First-principles data

1. tetragonal STO, Sc–Sc defect pair (Sc_Ti–Sc_Ti), defect charge of 0: r2SCAN meta-GGA (remark: such values missed their lab check, which had only other elements) initial-state Sr 3d binding-energy shift from the perfect crystal (one atom 2.8 Å from the defect's centre) -0.15 eV, initial-state Ti 2p binding-energy shift from the perfect crystal (one atom 4.4 Å from the defect's centre) -0.35 eV, initial-state Sr 3d binding-energy shift from the perfect crystal (mean over 2 atoms 4.8 Å from the defect's centre) 0.03 eV, initial-state Sr 3d binding-energy shift from the perfect crystal (one atom 4.9 Å from the defect's centre) -0.31 eV
2. a 5-layer stack of H-MoTe2 in AbA CaC AbA BcB CaC stacking, sites lettered from the bottom, anions in capitals: HSE06 on r2SCAN+rVV10 geometries (remark: not checked against measurements) calculated band gap 1.29 eV
3. tetragonal (P42/nmc) ZrO2 with Sr on 6.25% of the cation sites and Mo on 6.25% of the cation sites, stress-free, one quasi-random Zr28Sr2Mo2O64 cell: DFT-LDA (remark: the same calculation in r2SCAN+rVV10 missed its lab check) energy relative to the polar Pca21 phase -34.1 meV per formula unit
4. Co (Fm-3m), (100) surface, unreconstructed: RPBE on rescaled PBEsol geometries (remark: not checked against measurements) surface energy 2.19 J/m2 [experiment: Co (Fm-3m): mean surface energy = 2.282 J/m² (high temperature, near melting point)]
5. aluminium phosphide (No. 216), (111)[-1-12] shear loading, all other σ_ij = 0: DFT (PBEsol) (remark: the same calculation in r2SCAN missed its lab check; in r2SCAN an instability sets in before the peak) ideal shear strength (first peak of the true stress) 12.2 GPa
6. SiBr adsorbed on the Si-terminated Mo3Si(110) surface precovered with 17.7 Si atoms/nm², periodic surface cell of 1.35 square nanometres: r2SCAN+rVV10//rev-vdW-DF2 (remark: the same calculation in rev-vdW-DF2 missed its lab check on clean surfaces; the surface itself rearranges; the search may have missed a lower arrangement of the layer) formation energy (against SiH4(g), HBr(g) and H2(g)) -1.67 eV, change in adsorption energy from the clean surface (positive if weaker) -0.08 eV
7. a Zn vacancy with added 2 H near the interface of amorphous Al2O3 on ZnO(11-20), 2.3 Å into the ZnO from interface 1: HISS (remark: one site in one model; a metastable level in HSE06; the same calculation in HSE06 missed its lab check) transition level above valence band of ZnO (+2/+1) 1.83 eV, transition level above valence band of ZnO (+1/0) 0.66 eV
8. Ge(110), with one H on each top Ge atom, after adsorbing 0.7 HF per nm², 1.36 nm² cell: r2SCAN+rVV10 (remark: a rebuilt layer, which a real surface needn't reach; from a provisional projection) mean ICOHP of the intact back bonds to Ge before the modification (surface Ge bonded to 1 F of the added atoms) -5.32 eV, mean ICOHP of the intact back bonds to Ge after the modification (surface Ge bonded to 1 F of the added atoms) -5.35 eV